Crystal; Symmetry; Theory; Remark; Result; experiment
Ca₃LaPd₂; Pmc2₁; DFT-r2SCAN; -; "real part ε_1 of the complex permittivity for 633 nm light -8.0; optical dielectric constant (imaginary part, 633 nm) 9.5"; -
Ba₂Cu₂Sn; C2/c; DFT-r2SCAN; -; "−ε_1/ε_2 at 633 nm 0.18; fraction of incident sunlight absorbed by an opaque specimen 46 %; T_lum (film thickness 10 nm) 33 %; energy width ΔE of the hyperbolic window 0.00 eV; average interband dielectric loss factor ε″ over the 800–2500 nm band 35"; -
Co3ZnAl2; P4/mmm; DFT-r2SCAN; -; formation energy per atom -0.32 eV atom⁻¹; -
SrAgIn6; P4/mmm; DFT-r2SCAN; -; "distance between nearest indium atoms 2.76 Å; Ag–In nearest-neighbor distance 2.89 Å; Sr–In nearest-neighbor distance 3.75 Å"; -
Pt₂SnSi₂; P6₃/mmc; DFT-r2SCAN; -; formation energy per atom -0.57 eV atom⁻¹; -
BaHgGeS₄; Ama2; r²SCAN+rVV10; -; "effective electron mass in the c direction 0.49 m_0; effective electron mass in the a direction 0.57 m_0; m_e*[010] 0.70 m_0"; -
CaMg₂Rh; Pnma; DFT-r2SCAN; -; "reflectivity at 450 nm 56 %; reflectivity at 550 nm 59 %; reflectivity at 633 nm 59 %; reflectivity at 650 nm 60 %"; -
Sr3La3YTe8; R-3m; r²SCAN+rVV10; -; "main component V_zz of the EFG tensor at Sr -0.71 ×10²¹ V/m²; η of the EFG at Sr 0.09; magnitude of C_Q(Sr) 5.23 MHz; position of the highest-frequency peak in the strontium NQR spectrum 0.871 MHz; main component V_zz of the EFG tensor at La 1.17 ×10²¹ V/m²; η of the EFG at La 0.79"; -
SrMg₂In₂; I4/mmm; DFT-r2SCAN; -; "elastic constant C11 45.7 GPa; elastic constant C12 33.3 GPa; elastic constant C13 33.2 GPa; elastic constant C33 59.1 GPa; elastic constant C44 26.4 GPa; elastic constant C66 24.8 GPa"; -
C₉H₁₄Cl₆N₂O₄; P2₁; r²SCAN+rVV10; -; "N 2p orbital occupancy per atom 3.7; VBM-referenced center of mass of the occupied N 2p partial DOS -6.71 eV; Cl 3p orbital occupancy per atom 5.1; VBM-referenced center of mass of the occupied Cl 3p partial DOS -2.51 eV"; -
NaMnBr₂Cl; Cmcm; r²SCAN+U+rVV10; -; "Mn 3d orbital occupancy per atom 5.2; VBM-referenced center of mass of the occupied Mn 3d partial DOS -3.10 eV; Br 4p orbital occupancy per atom 5.6; VBM-referenced center of mass of the occupied Br 4p partial DOS -1.94 eV; Cl 3p orbital occupancy per atom 5.7; VBM-referenced center of mass of the occupied Cl 3p partial DOS -2.48 eV"; -
Na₃PrPm₂S₆; C2/m; DFT-r2SCAN; -; "out-of-plane hole effective mass (⊥ ab) 0.88 m_0; hole effective mass along b 2.0 m_0; a-axis hole mass m_h,a 2.0 m_0"; -
ordered Rb₂AuAs₀.₅P₀.₅; Amm2; r²SCAN+rVV10 shifted to the HSE06 gap; -; "calculated energy difference ΔE (absorption onset minus band gap) 0.53 eV; energy at which direct absorption first reaches 10 per micrometre 2.41 eV; linear absorption coefficient (direct transitions, 589 nm) 1.9 per μm; ideal solar cell efficiency for a 0.5 μm thick absorber with direct absorption only 20.3 %"; -
YBiSn₂O₇; Imma; DFT-r2SCAN; -; "average Bader volume per Y atom 12.7 Å3; average Bader volume per Bi atom 17.2 Å3; average Bader volume per Sn atom 10.0 Å3; average Bader volume per O atom 13.6 Å3"; -
CaCd2F6; P42/mnm; DFT-r2SCAN; -; atomic volume 15.5 Å^3/atom; -
Ti₃O₃N₂; Cmc2₁; DFT-r2SCAN; -; K_0 199 GPa; -
Gd₅YN₆; C2/m; DFT-r2SCAN; -; "average Bader volume per Gd atom 15.1 Å3; average Bader volume per Y atom 13.2 Å3; average Bader volume per N atom 15.7 Å3"; -
HgReO₄; P2₁/c; r²SCAN+rVV10; -; "convex hull distance ΔE_hull 0.0 meV atom⁻¹; E_coh per atom 4.78 eV atom⁻¹; mass per unit volume 7.62 g/cc; spin-orbit-corrected formation energy per atom -1.408 eV atom⁻¹"; HgReO4 (phase not stated): density 7.23 g/cm³
V₂GaN; R-3m; DFT-r2SCAN; -; "L* (CIELAB colour) 77; CIE 1976 a* coordinate 5; yellowness (b*) 2; C* value in CIELAB color space 6"; -
Ti5Rh6In; P2/m; DFT-r2SCAN; metallic, and in good metals electrons carry most of the heat; "bulk-to-shear modulus ratio 2.76; P-wave velocity V_P 5.71 km s⁻¹; shear-wave speed c_s 2.82 km s⁻¹; average sound velocity 3.17 km s⁻¹; Debye temperature θ_D 382 K; minimum lattice thermal conductivity 1.0 W m-1 K-1"; -
Ba6CmO8; Fm-3m; DFT-r2SCAN; -; local magnetic moment on Cm 5.61 μB; -
ZrPt₂Al₄; Pnma; DFT-r2SCAN; -; "main component V_zz of the EFG tensor at Zr 5.09 ×10²¹ V/m²; η of the EFG at Zr 0.25; magnitude of C_Q(Zr) 21.7 MHz; position of the highest-frequency peak in the zirconium NQR spectrum 6.42 MHz"; -
Ni₂RhPtSi₂; P4mm; DFT-r2SCAN; -; "real part ε_1 of the complex permittivity for 633 nm light 6.8; optical dielectric constant (imaginary part, 633 nm) 22"; -
LaNiAs₂; Cmcm; DFT-r2SCAN; -; "occupied As 4s band center relative to the Fermi level -11.44 eV; As 4p orbital occupancy per atom 3.5; occupied As 4p band center relative to the Fermi level -3.82 eV"; -